Simulation summary

Formula	Space group	Case	Method	Remark	Result
4H-silicon carbide	P6_3mc, #186	Ge_{Si} defect, 4H structure, charge state 0, at the silicon site coordinated by 4 carbon atoms at 1.89 to 1.90 Å	r²SCAN	such values missed their lab check	initial-state E_B(defective) − E_B(pristine) for C 1s, averaged over 4 atoms 2.0 Å from the defect center 0.13 eV
beta-silicon nitride	P6_3/m, #176	Pt_{i} defect, charge -1, spin 1/2, about C3h symmetry, nucleus: Si with 4 N at 1.76 to 1.78 Å, 2.58 Å from the atom with the most spin, mean of 3 alike	PBEsol on HSE06 geometries	this charge is never the stable one	spin density integrated over the atom's Voronoi cell 0.028 electrons
SiH2OC(CH3)(CHC(CH3)(O))* → acac* + SiH2* on Rh(111)	-	acac: acetylacetonate	harmonic transition-state theory on optB88-vdW//rev-vdW-DF2	the same calculation in rev-vdW-DF2 missed its lab check on barriers; a bond is so stretched that an adsorbate may be little more than its pieces; only an estimate, as no saddle converged; a reactant or product has no intact minimum	log10 of the reverse reaction rate per site in s⁻¹ at unit coverages and 300 °C 6.5
P diffusion into the Ir(111) surface	-	1.7 P atoms/nm², from its most stable site on the surface to that 2.15 to 4.3 Å deep	RPBE on rescaled rev-vdW-DF2 geometries	not checked against measurements; the saddle leads to a state with a displaced host atom	overall ΔE‡ (no ZPE correction) 4.88 eV
oxidative addition Ru(CO)3(g) + NH3(g) → RuH(NH2)(CO)3(g)	-	-	ωB97X-D3(BJ)	-	Hirshfeld atomic charge q(Ru) in the product 0.25 e
first transition state in the aqueous cleavage of the Si-N bond of Si(NH2)2F-NHSiH3 (a cluster model of silicon nitride) by HF with HCl	-	3 further explicit waters, etchant at 1 mol/L, its parts already together, associative path; at this point: Si-F forms and H transfer	B3LYP-D4/C-PCM	-	Si–N distance to the leaving group 1.689 angstrom; abs(ν_imag) 133 cm^-1; internuclear distance of the nascent Si–F bond 2.560 angstrom; ∠(incoming group···central atom–leaving group) 80 deg
gas-phase reaction PH2(iPr) → PH3 + propene	-	-	transition-state theory on CCSD(T)//PBE0-D3(BJ)	not checked against measurements	lg(k∞/s⁻¹) at T = 200 °C -17.8; lg(k∞/s⁻¹) at T = 300 °C -12.3; lg(k∞/s⁻¹) at T = 400 °C -8.4
polar orthorhombic (Pca21) Hf0.5Zr0.5O2 with Sr on 6.25% of the cation sites and compensating vacancies on 3.12% of the O sites	-	stress-free, one quasi-random Hf15Zr15Sr2O62 cell	GGA-PBEsol	not checked against measurements	a lattice parameter 5.266 angstrom; lattice constant b 5.040 angstrom; c-axis lattice constant 5.106 angstrom
removal of the (CH3)3CN ligand from adsorbed Mo((CH3)3CN) on Mo(111) to form Mo* + (CH3)3CN*	-	-	harmonic transition-state theory on r2SCAN+rVV10//rev-vdW-DF2	the same calculation in rev-vdW-DF2 missed its lab check on barriers	decadic logarithm of the forward rate coefficient in s⁻¹ at 200 °C 2.9; decadic logarithm of the forward rate coefficient in s⁻¹ at 300 °C 4.6; decadic logarithm of the forward rate coefficient in s⁻¹ at 400 °C 5.8; log10 of the reverse reaction rate per site in s⁻¹ at unit coverages and 300 °C 7.2
C	Fd-3m	under a constant hydrostatic pressure of 8 GPa, in tension along [100], other stresses relaxed, stress and strain counted from the hydrostatic state	r²SCAN	-	minimum acoustic wave modulus ρv_min² (32.5% strain in tension) -1.2 GPa
additional O atom in a-Ta36Si14N50	-	in one cell, at the highest saddle of the easiest endless path, with nearby atoms Si 1.80, Si 1.86, Ta 2.11, Ta 2.17 Å away	r²SCAN	a learned potential made the glass; no mode is imaginary here, as the unstable one also moves the host	lowest of the three normal-mode frequencies of oxygen in a rigid host 323 cm^-1; second-highest of the three vibrational frequencies of O in the frozen host 524 cm^-1; O vibrational frequency (frozen host, highest of three modes) 537 cm^-1
MgO	Fm-3m	Na migration by the vacancy mechanism, path: the lowest for long-range travel, on Mg's site, paired with a vacancy of Mg, charge -3	r²SCAN	the pair may not be bound; not checked against measurements	migration barrier E_m 1.76 eV